| Crystal | Symmetry | Theory | Formation enthalpy [eV/atom] |
|---|---|---|---|
| Sc5Te | P4/mmm | r2SCAN+rVV10 | -0.39 |
| Y2Ir3Al5 | Ibam | r²SCAN | -0.94 |
| face-centered cubic Pb | - | PBEsol | 0.00 |
| Ca8Mg8SbO4(AsO4)7F8 | C2 | r2SCANh | -2.73 |
| NiRhAs | P4/nmm, #129 | r²SCAN | -0.43 |
| ZrMoN | P4/nmm, #129 | r²SCAN | -1.29 |
| ScIn | P4/mmm | r2SCAN+rVV10 | -0.57 |
| InGe2SbTe5 | P3m1, #156 | r2SCAN+rVV10 | -0.15 |
| Cu8Al7BO16 | R-3m, #166 | B3LYP | -2.18 |
| Na5AgO4 | C2/m, #12 | r²SCAN | -1.19 |
| Tl2Cu2SnS4 | Ibam, #72 | r²SCAN | -0.41 |
| LaSiTe3 | P21/c, #14 | r2SCAN+rVV10 | -1.01 |